{"formula": "ordered Ga0.6Al0.4P0.4As0.6(1 0 0) surface", "sg": "Imm2", "case": "film 8.0 angstroms in thickness", "xc": "PET-OMat-S (machine-learned potential)", "surface energy [J m-2]": 0.7}
{"formula": "C1 Si4", "sg": "I-4m2", "case": "Sb at the Si position (site 5 of 5), doped with 12.5% antimony", "xc": "r2SCAN", "a [angstrom]": 3.599, "c lattice constant [angstrom]": 25.97, "avg. dopant–NN distance (4 neighbors) [angstrom]": 2.538, "volume change per atom [%]": 6.866}
{"formula": "φ-AgIn2(1 0 1) surface", "sg": "I4/mcm", "case": "film 8.9 angstroms in thickness", "xc": "PBE", "remark": "doubtful", "density of states N(E) averaged over approximately E_F ± 0.2 eV [states/eV per atom]": 0.352}
{"formula": "ordered LiMgAs0.75P0.25", "sg": "P-43m", "xc": "MACE-MPA-0 (machine-learned potential)", "formation energy from the elements [eV atom⁻¹]": -0.7}
{"formula": "Ga2TeSe", "sg": "P3m1", "case": "neutral Ga vacancy (site 4 of 8), 48-atom cell", "xc": "rev-vdW-DF2", "computed E_gap (HOMO-LUMO) [eV]": 0.000}
{"formula": "HgAl2S4", "sg": "Fd-3m", "xc": "PW91", "computed largest spacing between adjacent energy levels near the Fermi level [eV]": 1.357, "computed E_gap (HOMO-LUMO) [eV]": 1.357}
{"formula": "CSi2", "sg": "Imma", "case": "(110) surface, 7.6 Å film", "xc": "PBE", "density of states N(E) averaged over approximately E_F ± 0.2 eV [states/eV per atom]": 0.203}
{"formula": "moissanite-6H (SiC)", "case": "N at the C position (site 3 of 3), 1 in every 24 substituted", "xc": "MACE-MPA-0 (machine-learned potential)", "energy of substitution [eV]": -1.0}
{"formula": "Br1 Cs3 I2(1 1 0) surface", "sg": "P4/mmm", "case": "film 6.3 angstroms in thickness", "xc": "HSE06@PBE", "computed E_g (direct) [eV]": 4.589}
{"formula": "BaPd2As2", "sg": "P4/mmm", "xc": "PBE", "remark": "doubtful", "density of states N(E) averaged over approximately E_F ± 0.4 eV [states/eV per atom]": 0.435}
{"formula": "Mo1 Nb1 Te4", "sg": "P-6m2", "case": "W at the Mo position, 1 in every 4 substituted", "xc": "r2SCAN", "density of states N(E) averaged over approximately E_F ± 0.4 eV [states/eV per atom]": 0.415}
{"formula": "Ag2 S1", "sg": "Cmcm", "case": "Cl at the S position, doped at 1 in 8, biaxially strained by -2.4% in the (001) plane", "xc": "PET-OMat-S (machine-learned potential)", "energy of substitution [eV]": 0.2}
{"formula": "Ge4 Pd1 Pt7 Si4", "sg": "Cm", "xc": "r2SCAN", "remark": "doubtful: it includes the strain energy of another functional's geometry", "ΔH_mix relative to Pd2GeSi (Cm) and Pt2GeSi (Cm) [meV/atom]": -11.49}
{"formula": "ordered In0.5Al0.5P", "sg": "P-4m2", "xc": "PBEsol", "a [angstrom]": 4.007, "c lattice constant [angstrom]": 5.667}
{"formula": "2H-WSSe", "case": "two-dimensional crystal, 2 monolayers", "xc": "PBE+D3(BJ)", "remark": "doubtful", "EA [eV]": 3.3}
{"formula": "ordered Sc0.5Al0.25In0.25N", "sg": "P2/m", "xc": "PBEsol", "a [angstrom]": 5.351, "unit-cell edge length b [angstrom]": 3.157, "c lattice constant [angstrom]": 5.469}
{"formula": "Al4 Cu1(0 0 1) surface", "sg": "I4/m", "case": "film 7.9 angstroms in thickness", "xc": "PBE", "remark": "doubtful: it includes the strain energy of another functional's geometry", "surface energy [J m-2]": 0.9}
{"formula": "Pt1 S2 Sn1 Te2", "sg": "Cm", "case": "neutral missing Pt atom, supercell of 24 atoms", "xc": "PBE", "remark": "doubtful", "net spin magnetic moment per cell [μ_B]": 0.272, "maximum atom-resolved spin moment [μ_B]": 0.052}
{"formula": "O4 Ti1 V1(1 0 0) surface", "sg": "I-4m2", "case": "film 7.5 angstroms in thickness", "xc": "PBE", "magnetic moment per atom [Bohr magnetons per atom]": 0.1}
{"formula": "Al3 Co1 Pt1 Ru1", "sg": "P4mm", "case": "Au at the Ru position, 1 in every 4 substituted", "xc": "PBEsol", "remark": "doubtful", "net spin magnetic moment per cell [μ_B]": 1.873}
{"formula": "Ga1 In1 O4 Zn1(11-20) surface", "sg": "R3m", "case": "film 5.0 angstroms in thickness", "xc": "PBE", "ionization potential [eV]": 5.9}
{"formula": "CoRuNi3Si10", "sg": "Imm2", "xc": "r2SCAN", "computed band gap E_g [eV]": 0.0}
{"formula": "ordered LiTa0.5Nb0.5O3", "sg": "R3", "xc": "HSEsol", "remark": "doubtful: it includes the strain energy of another functional's geometry", "ΔH_mix relative to LiTaO3 (R3c) and LiNbO3 (R3c) [meV/atom]": 1.798}
{"formula": "B1 N1", "case": "C at the N position in a sheet, 1 in every 16 substituted", "xc": "PBEsol", "EA [eV]": 5.0}